## wurtzite AlN (space group P63mc), Ca on Al's site next to Li on Al's site, charge 0, spin 1/2, about C1 symmetry, nucleus: Al with 4 N at 1.84 to 1.96 Å, 2.79 Å from the atom with the most spin
DD-PBE0 on HSE06 geometries results
²⁷Al CQ: 11.5 MHz
net unpaired spin inside the atomic Voronoi polyhedron: 0.004 electrons